DFT results

Compound, Space group, System, Theory, Result
As4Ba3Li4(0 0 1) surface, "Immm, No. 71", -, r2SCAN, specific surface energy 0.63 J/m^2
ilmenite CdO3Sn, -, -, "r2SCAN, without spin-orbit coupling, over all directions", effective mass of electrons 0.21 mₑ
InNb3O9, "P2_1, No. 4", "gap: own, wavelength: 589, thickness: 500", r2SCAN+rVV10, calculated optical absorption edge minus bandgap 0.36 eV; calculated Kane energy parameter of the lowest vertical band-to-band transition 0.18 eV; refractive index at a wavelength of 589 nm 2.53; Δn at 589 nm 0.020
GeScTb, "I4/mmm, No. 139", -, r2SCAN, average interband ε2 from 800 to 2500 nm 15.2; spectrally averaged (700–1350 nm) volume-normalised absorption of a small nanosphere in water 4.7 μm² per μm³; spectrally averaged (400–700 nm) volume-normalised absorption of a small nanosphere in water 16.5 μm² per μm³
CsPt2S3, "R-3m, No. 166", -, r2SCAN, low-frequency dielectric constant 9.9
chalcopyrite AgAlS2, I-42d, -, "r2SCAN+rVV10 with independent particles and HSE06's gap, where absorption reaches 1 per μm", photon energy at α = 1 × 10⁴ cm⁻¹ 3.37 eV
Mg6Cu16Si7, Fm-3m, "gap: HSE06, wavelength: 365, period: 100, width: 30, height: 150", "PBEsol, with independent particles", thin-film refractive index (n) at λ = 365 nm 1.72; film extinction coefficient at 365 nm 3.41
Ge2K2O7Zr, "C2/c, No. 15", -, r2SCAN, shear modulus μ 42 GPa; E-modulus 104 GPa
Al8As7Sb(1 1 0) surface, "F-43m, No. 216", -, r2SCAN, specific surface energy 0.80 J/m^2
defect chalcopyrite CdGa2Se4, "I-4, No. 82", -, "PBEsol, with the gap widened to HSE06's", high-frequency dielectric constant with the band gap corrected to the HSE06 value 6.5; ε_static (Eg widened to the HSE06 value) 9.7
GaNY3, "Pm-3m, No. 221", -, r2SCAN, shear modulus μ 71 GPa; E-modulus 171 GPa
Ca2GaN4P, "Pmn2_1, No. 31", -, r2SCAN, calculated bandgap energy 1.76 eV
O6VY3, "R-3, No. 148", -, "r2SCAN+U with the gap of HSE06, with independent particles", film extinction coefficient at 193 nm 0.16; thin-film refractive index (n) at λ = 193 nm 2.32
As2BaIn2(2 1 0) surface, "P2/m, No. 10", -, r2SCAN, specific surface energy 0.42 J/m^2
Ge2Te3, "P1, No. 1", temperature: 100, r2SCAN+D4, "r2SCAN Boltzmann-transport lattice thermal conductivity κl along the best-conducting direction at 100 K 1.78 W/mK; r2SCAN-BTE orientationally averaged lattice thermal conductivity at 100 K in the isotopically pure limit 1.35 W/mK; four-phonon contribution to the total scattering rate of heat-carrying phonons at 100 K (BTE, r2SCAN) 10.0 %; phonon mean free path at which the normalized cumulative κL reaches 0.5 (BTE with r2SCAN, T = 100 K) 54.4 nm; κph,a (100 K, r2SCAN BTE) 1.78 W/mK; phonon thermal conductivity along b at 100 K from r²SCAN Boltzmann transport calculations 1.44 W/mK"
Cs2Pd3Se4, "Fmmm, No. 69", -, r2SCAN, r2SCAN Boltzmann-transport lattice thermal conductivity κl along the best-conducting direction at 300 K 2.25 W/mK